Calculated properties

rVV10 run on hexagonal CrNbS4 (chromium niobium sulfide) in P-6m2, no. 187 (remark: doubtful) finished: C33 = 57.74 GPa, C44 = 7.94 GPa, Poisson's ratio (Hill) = 0.290
revPBE run on trigonal HfZrTiN3 (hafnium zirconium titanium nitride) in P3m1, no. 156, (0001) in-plane biaxial strain of +3% (remark: doubtful: the k-mesh, or the interpolation on it, may be too coarse) finished: electronic density of states near the Fermi level (within about 0.2 eV) = 0.357 states/eV per atom
PBE run on rhombohedral ordered In0.5AlGa0.5O3 in R3, no. 146, (0001) in-plane biaxial strain of +2% finished: static εr = 15.2
rVV10 run on monoclinic ordered W0.25Mo0.75O3 in Pm, no. 6 finished: shortest O–neighbor distance in the first coordination shell = 1.688 Å, maximum distance from O to its first-shell neighbors = 1.965 Å